Formula; Symmetry; Case; Theory; Remark; ⁹¹Zr nuclear quadrupole coupling constant (NQCC) [MHz]
monoclinic zirconia; -; Cl_O-H_i complex, charge -1, spin 1/2, on the O site with 3 Zr at a mean 2.09 Å, about C1 symmetry, nucleus: Zr with 6 O at 2.04 to 2.38 Å, 1 H at 2.11 Å and 1 Cl at 2.73 Å, 3.56 Å from the atom with the most spin; r²SCAN on HSE06 geometries; not checked against measurements; -38.5
ZrSiO4; I41/amd; Al on Si's site next to interstitial H, charge -1, spin 1/2, about C1 symmetry, nucleus: Zr with 8 O at 2.17 to 2.34 Å and 1 H at 2.49 Å, with the most spin; DD-PBE0 on HSE06 geometries; "not checked against measurements; this charge is never the stable one"; -59.7